Calculated properties

CdGeCl₆ (R3, #146), 2D sheet, 2L | SevenNet-l3i5+D3(BJ) (machine-learned potential) | energy of cleavage 0.17 J/m2
Pb₃ZrSn₂O₉ (Amm2, #38) | DFT-PBEsol | atomic volume 14.0 Å3/atom
(100) Ga₂Al₃Sb₅ surface (C2, #5), 9.7 Å thick | DFT-PBEsol | average nearest-neighbor distance 2.682 Å | film thickness measured between the outermost atomic centers 8.444 Å | min. internuclear distance 2.641 Å
(010) GeSiO₄ surface (P2₁/c, #14), 8.6 Å thick | DFT-PBEsol | ionisation energy 8.45 eV
BiSbSTe2, neutral Sb-on-Te antisite (next to 1 Bi and 2 Sb) in a sheet, 20-atom cell | optB88-vdW (remark: doubtful) | workfunction 5.41 eV
BN (P6̄m2, #187), V_B⁰ center (site 2 of 2), calculated in a cell of 48 atoms | rVV10 | average displacement of first-nearest-neighbor atoms away from the defect site 0.074 Å | maximum change in position of a host atom 0.074 Å
TiSSe (P6₃mc, #186) | PET-OMAD-S (machine-learned potential) (remark: doubtful: it includes the strain energy of another functional's geometry) | ΔHf -1.25 eV per atom
(101̄1) ilmenite-type KSbO₃ surface, 18.2 Å thick | DFT-PBEsol | ionisation energy 4.84 eV
Mo₃WSi₈ (Immm, #71) | PET-MAD-S 1.6 (machine-learned potential) (remark: without LO-TO splitting) | ω_max(Γ) 432 cm^-1
delta-MoN (P6₃mc, #186), Oᵢ⁰ center, calculated in a cell of 32 atoms | DFT-PBE | N(E) within ~0.4 eV of EF 0.413 states/eV per atom
Ta2NbIr (Fm-3m), W substituting for Nb, 1 in 8 | DFT-PBEsol | N(E) within ~0.4 eV of EF 0.551 states/eV per atom
(112̄0) B₂PSb surface (P3m1, #156), 8.7 Å thick | revPBE | ionisation energy 4.77 eV
MoB₄ (Immm, #71) | DFT-PBE | N(E) within ~0.2 eV of EF 0.084 states/eV per atom
(100) Ga₄AlP₅ surface (I4̄m2, #119), 5.8 Å thick | PBE+D3(BJ) | electron affinity (EA) 5.05 eV
Sc₃BiO₆ (R3, #146) | DFT-PBEsol | electron band mass 1.29 m0
(001) Ge surface, H-terminated 7.2 Å slab | DFT-PBE | calculated min. direct gap 1.365 eV